First-principles data

Crystal; Symmetry; Theory; Remark; B0 [GPa]
AlNiZn; Pmmm; SevenNet-0 (machine-learned potential); doubtful: it relaxed to a cell whose proportions differ from the given one's by over 8%; 99
RbScSe2; P-3m1; GGA-PBEsol; -; 43
Br6InPbSc; P312; PET-OMat-S (machine-learned potential); -; 13
Nb8MoW; P-1; PET-OMat-S (machine-learned potential); -; 186
Cu2MoTi3; P-3m1; GGA-PBEsol; -; 158
AsSeF; P21/m; HSE06+D3(BJ); -; 21
LiZrPtIn; F-43m; GGA-PBEsol; -; 134
Bi4KMg4Rb3; I4mm; GGA-PBEsol; -; 20